formula & space group & case & method & result \\
\hline
NbWSSe3 & P3m1 & +3% (0001) biaxial strain & GGA-PBE & density of electronic states g(E) within roughly 0.2 eV on either side of the Fermi level 0.506 states/eV per atom \\
Co3Cu2 & P-3m1 & ε_[0001] = +2.4%, uniaxial & GGA-PBEsol & density of electronic states g(E) within roughly 0.2 eV on either side of the Fermi level 0.708 states/eV per atom; spin polarization ratio near the Fermi energy -51.81 %; maximum local spin moment 1.569 Bohr magnetons; strain energy per atom 5.503 meV atom⁻¹; uniaxial stress (tension positive) 7.036 GPa \\